| Crystal | Space group | Method | Total magnetic moment per atom [μ_B/atom] |
|---|---|---|---|
| scheelite-type HfSiO4 | I41/a | HSE06 | 0.0 |
| Sr2MgP2 | Ibam | HSE06 | 0.0 |
| triclinic Ca₃Fe₂Ir₂O₁₂ | P1, triclinic | r²SCAN+rVV10 | 0.2 |
| tetragonal IrAl₅ | I4/mcm, tetragonal | GGA-PBE | 0.0 |
| tetragonal Pt₅In₄Al₆ | I4/mmm, tetragonal | r²SCAN | 0.0 |
| cubic HfMo | Pm3̄m, cubic | GGA-PBE | 0.0 |
| Na2NiTiO4 | P2/c | r²SCAN | 0.0 |
| monoclinic Mn(HCO₃)₂ (manganese(II) hydrogen carbonate) | P2₁/c, monoclinic | r²SCAN+U+rVV10 | 0.0 |
| orthorhombic KMg₄Bi₃ | Cmcm, orthorhombic | GGA-PBE | 0.0 |
| monoclinic Na₂CdS₂ | C2/c, monoclinic | r²SCAN | 0.0 |
| rhombohedral RaNiI₆ | R3̄m, rhombohedral | r²SCAN+rVV10 | 0.0 |
| laurionite-type barium chloride hydroxide | - | r²SCAN+rVV10 | 0.0 |
| orthorhombic ZnSO₄ (zinc(II) sulfate) | C222₁, orthorhombic | GGA-PBE | 0.0 |
| monoclinic ZnCoW₂O₈ | P2, monoclinic | r²SCAN+U | 0.0 |
| cubic Ca₂PtSn | F4̄3m, cubic | GGA-PBE | 0.0 |
| cubic Sn₂GeN₄ | Fd3̄m, cubic | r²SCAN | 0.0 |